We ran vdW-DF-cx on LaIr3Zn2 in No. 191 and found that its electronic density of states near the Fermi level (within about 0.2 eV) is 0.761 states/eV per atom. When TaGa2F8 in No. 12 is calculated with r²SCAN, the electronic density of states near the Fermi level (within about 0.4 eV) is 0.053 states/eV per atom. We ran HSE06 on CdHgZn2S4 in No. 156 and found that its calculated Eg^dir is 1.751 eV. We ran TASK on Mo3S3SeTe2 in No. 8 and found that its calculated bandgap is 1.01 eV. When BaAg2VS4 in No. 23 is calculated with r²SCAN, the lowest zone-center optical phonon frequency (negative if imaginary) is 33.07 cm⁻¹. When TiAgCl6 in No. 2 is calculated with PBEsol, the maximum atom-resolved spin moment is 0.289 Bohr magnetons. In experiments on unstrained BeO (P63mc), the band gap is 10.6 eV. When alpha-beryllium oxide (-2% biaxial strain in the (10-10) plane) is calculated with DD-RSH-CAM, the calculated Eg^dir is 12.26 eV. We ran r²SCAN on Au2HgSiS2Se2 in No. 5 (remark: without LO-TO splitting) and found that its highest phonon wavenumber at q = 0 (without LO–TO splitting) is 485 cm⁻¹. When AgHS in No. 39 (+1.5% biaxial strain in the (100) plane) is calculated with rVV10, the volume per atom is 18.8 Å³ per atom. We ran LDA on Ga3Al2BAs6 in P3m1 and found that its Hill-averaged shear modulus GH is 44.68 GPa, its isotropic Young's modulus in the Voigt–Reuss–Hill (VRH) scheme is 113.3 GPa, its elastic stiffness c11 is 142.1 GPa, its elastic stiffness c12 is 53.74 GPa, its elastic stiffness c13 is 42.86 GPa and its elastic stiffness c33 is 172.5 GPa. When Ti2NiSi2 in No. 127 is calculated with r2SCAN+rVV10, the volume per atom is 13.7 Å³ per atom. When Cd3PbSe4 in Pmmm is calculated with PET-OMat-S (machine-learned potential), the lowest zone-center optical phonon frequency (negative if imaginary) is -46.89 cm⁻¹.